Crystal; Symmetry; Functional; Result
Ca9In3O2; C2/m; r2SCAN; "mean Bader effective charge QB of Ca 1.28 e; mean Bader effective charge QB of In -2.60 e; mean Bader effective charge QB of O -1.58 e"
V₃OF₁₁; P1; r2SCAN+U+rVV10; "mean Bader effective charge QB of V 2.45 e; mean Bader effective charge QB of O -0.79 e; mean Bader effective charge QB of F -0.60 e"